Computed values

At the HSE06 level, monoclinic ordered LiBa$_{0.5}$Sr$_{0.25}$Ca$_{0.25}$P (C2/m) (-1.5% uniaxial strain along [100]) shows a longest Li–neighbour distance in the first coordination sphere of 2.620 Å and a mean lateral strain ε$_{lat}$ of 0.343 %.